Calculated properties

An aluminum–tin defect pair (Al_Si–Sn_Si) in α-quartz O2Si (charge 0, spin 1/2, about C1 symmetry, nucleus: Si with 4 O at 1.60 to 1.62 Å, 4.62 Å from the atom with the most spin) was studied in HSE06 (remark: HSE06, which gave the structure, may spread the hole too far; the isotropic part lacks core polarization), where its principal ²⁹Si hyperfine value (smallest in size) equals 0.44 MHz, its principal ²⁹Si hyperfine value (middle in size) equals 0.75 MHz and its principal ²⁹Si hyperfine value (largest in size) equals 0.80 MHz.